formula  symmetry  system  theory  energy relative to the unstrained cell [meV/atom]  mean in-plane stress, positive in tension [GPa]
MgZnO₂  P3m1  under biaxial strain of +1% in the (0001) plane  MACE-MPA-0 (machine-learned potential)  1.595  2.010